Simulation summary

Formula & Symmetry & System & Functional & Remark & Substitutional energy [eV] \\
\hline
NiPt & C2/m, No. 12 & Ag incorporated on the Ni sublattice (AgNi) (next to 4 Ni and 8 Pt), substituted fraction x = 1/16 & DFT-HSE06 & doubtful: it includes the strain energy of another functional's geometry & 0.12 \\
Ca6PdAu5 & C2/m & Ba substituting for Ca (next to 6 Au and 2 Pd), 1 in 18 & DFT-PBEsol & - & 0.49 \\
Cu3Rh & I4/mmm, No. 139 & Li incorporated on the Cu sublattice (LiCu) (site 1 of 2), substituted fraction x = 1/24 & DFT-r2SCAN & - & -0.25 \\
MnSb2Te4 & P-1, No. 2 & Cu incorporated on the Mn sublattice (CuMn) (site 2 of 2), substituted fraction x = 1/4 & DFT-HSE06 & not the ground state; doubtful: it includes the strain energy of another functional's geometry & 1.79 \\
FeGe2 & I4/mcm, No. 140 & Sc incorporated on the Ge sublattice (ScGe), substituted fraction x = 1/16 & DFT-PBEsol & - & -1.21 \\
RbNaZnS2 & C2/c & Cu substituting for Zn, 1 in 6 & MACE-MPA-0 (machine-learned potential) & - & 1.37 \\
cubic BaZrO3 & Pm-3m & Ce substituting for Zr, 1 in 7 & DFT-r2SCAN & - & 1.24 \\
VIr3 & Pm-3m & Au substituting for V, 1 in 8 & DFT-r2SCAN & - & 3.57 \\
ordered Cd0.25Zn0.75Te & P1, No. 1 & Ga incorporated on the Cd sublattice (GaCd), substituted fraction x = 1/4 & DFT-PBEsol & doubtful & 0.86 \\
lithium niobate-type MgO3Ti & - & Ge incorporated on the Ti sublattice (GeTi), substituted fraction x = 1/8 & DFT-PBEsol & - & 4.35 \\
GeHf2 & I4/mcm, No. 140 & In incorporated on the Ge sublattice (InGe), substituted fraction x = 1/8 & MS0 & doubtful: it includes the strain energy of another functional's geometry & 2.04 \\
CoGeNb & F-43m, No. 216 & Zr incorporated on the Nb sublattice (ZrNb), substituted fraction x = 1/8 & DFT-PBEsol & - & 0.01 \\